Computed values

We ran PBEsol on grain-boundary In in bcc Mo, S3 (112)[1-10] symmetric tilt boundary (one solute atom per 0.73 nm²) (remark: the same calculation in r2SCAN missed its lab check) and found that its segregation energy at the preferred site with respect to the substitutional position in bulk Mo (negative = exothermic) is -0.20 eV.